Formula	Space group	System	Functional	Remark	Electron effective mass m* [m_0]
CsRb2TaS2Se2	Fmm2	-	AM05	-	1.09
Cu4MoW3O14	P1	-	r²SCAN	doubtful	3.53
Cd<sub>3</sub>ZnTeSe<sub>3</sub>	Cm, no. 8	-	optB88-vdW	-	0.06
InTaOBr<sub>4</sub>	C2, no. 5	2D sheet, 2-layer-thick film	HSEsol+SOC	-	0.46